At the PBEsol on HSE06 geometries level, the Cl–Si complex (Cl_O–Si_Al) in corundum (alumina) (charge +1, spin 1/2, about C1 symmetry, nucleus: O with 1 Si at 1.72 Å and 3 Al at 1.89 to 2.15 Å, 1.72 Å from the atom with the most spin) (remark: this charge is never the stable one; the sign means little, as η is near 1) shows a quadrupole coupling eQVzz/h of ¹⁷O of -2.81 MHz.